Simulation summary

## a free-standing (101) film of 8 cation layers cut from polar orthorhombic (Pca21) HfO2, polar axis c, with 1 × (Cl⁻ added on the positive face and H⁺ added on the negative face) per 36 Å² cell
r2SCAN+rVV10 results
remark: not checked against measurements
distance between cation planes 1 and 2, counting from the positively polarised side: 1.626 angstrom
distance between cation planes 2 and 3, counting from the positively polarised side: 1.880 angstrom
distance between cation planes 3 and 4, counting from the positively polarised side: 1.756 angstrom
distance between cation planes 4 and 5, counting from the positively polarised side: 1.855 angstrom
distance between cation planes 5 and 6, counting from the positively polarised side: 1.774 angstrom
distance between cation planes 6 and 7, counting from the positively polarised side: 1.913 angstrom